Calculated properties

[r²SCAN] hexagonal Cd2SSe (P63mc, hexagonal), (10-10) face, 11.0 Å thick film: E_surf = 0.45 J/m²
[GGA-PBE] C54 TiSi2 (Fddd, orthorhombic), (010) face, 4.1 Å thick film (remark: doubtful: it includes the strain energy of another functional's geometry): E_surf = 1.91 J/m²
[WC] Nb5Se2S2 (C2/m), (001) surface, 20.8 Å film (remark: doubtful: it includes the strain energy of another functional's geometry): E_surf = 0.88 J/m²
[PET-OMat-S (machine-learned potential)] cubic Te (Pm-3m, cubic), (001) face, 12.8 Å thick film: E_surf = 0.05 J/m²
[GGA-PBEsol] VO2(R), (100) face, 6.8 Å thick film: E_surf = 0.78 J/m²
[PBEsol+D3(BJ)] dhcp Al (P63/mmc), (0001) surface, 7.1 Å film: E_surf = 1.36 J/m²; vs experiment: Al (Fm-3m): mean surface energy 0.98 J/m² (solid-vapor surface)
[SevenNet-0 (machine-learned potential)] trigonal HgCdS2 (P3m1, trigonal), (11-20) face, 8.4 Å thick film: E_surf = 0.21 J/m²
[GGA-PBEsol] wurtzite LiCl, (11-20) face, 13.7 Å thick film (remark: doubtful: it includes the strain energy of another functional's geometry): E_surf = 0.23 J/m²
[GGA-PBEsol] hexagonal Ru2Zr (P63/mmc, hexagonal), (10-10) face, 13.3 Å thick film: E_surf = 2.75 J/m²
[r²SCAN] monoclinic Cu6Ni (C2/m, monoclinic), (100) face, 8.3 Å thick film: E_surf = 1.76 J/m²
[GGA-PBEsol] trigonal GaScN2 (P3m1, trigonal), (11-20) face, 8.5 Å thick film (remark: doubtful: it includes the strain energy of another functional's geometry): E_surf = 1.50 J/m²
[GGA-PBE] orthorhombic AuSr2C (Cmcm, orthorhombic), (001) face, 10.0 Å thick film: E_surf = 0.63 J/m²
[MEAM (force field)] hcp Cu (P63/mmc), (10-11) surface, 7.9 Å film: E_surf = 1.28 J/m²; vs experiment: Cu (Fm-3m): mean surface energy 1.7 J/m² (solid-vapor)
[r²SCAN] L21 SnFeRu2, (110) face, 8.7 Å thick film (remark: doubtful: it includes the strain energy of another functional's geometry): E_surf = 1.99 J/m²
[LDA] SnGe4Se2Te3 (Cm), (010) surface, 8.2 Å film (remark: doubtful: it includes the strain energy of another functional's geometry): E_surf = 0.38 J/m²
[GGA-PBE] hexagonal SnMn3 (P63/mmc, hexagonal), (0001) face, 8.5 Å thick film (remark: doubtful: it includes the strain energy of another functional's geometry): E_surf = 1.49 J/m²
[AM05] orthorhombic Mo2Ta (Fmmm, orthorhombic), (110) face, 6.6 Å thick film (remark: doubtful: it includes the strain energy of another functional's geometry): E_surf = 3.59 J/m²
[MACE-MPA-0 (machine-learned potential)] orthorhombic Ti3CN2 (Immm, orthorhombic), (001) face, 4.5 Å thick film: E_surf = 3.00 J/m²
[MACE-MPA-0 (machine-learned potential)] ZrO2 (P42/nmc), (100) surface, 9.1 Å film: E_surf = 1.26 J/m²; vs experiment: ZrO2 (tetragonal, P42/nmc): mean surface energy 0.9 J/m² (nanostructure, surface enthalpy, nanocrystalline samples, area from XRD crystallite size, oxide melt solution calorimetry)
[GGA-PBEsol] L10 NiFe (P4/mmm), (110) surface, 5.2 Å film: E_surf = 2.79 J/m²
[r²SCAN] orthorhombic TiSi (Cmmm, orthorhombic), (100) face, 5.4 Å thick film: E_surf = 1.68 J/m²
[GGA-PBE] trigonal B2NP (P3m1, trigonal), (11-20) face, 8.6 Å thick film (remark: doubtful: it includes the strain energy of another functional's geometry): E_surf = -0.21 J/m²
[GGA-PBE] hcp Ni (P63/mmc), (0001) surface, 6.1 Å film: E_surf = 1.85 J/m²; vs experiment: Ni (Fm-3m): mean surface energy 1.82 J/m²
[GGA-PBEsol] tetragonal TlNi2Se2 (I4/mmm, tetragonal), (100) face, 7.6 Å thick film: E_surf = 0.54 J/m²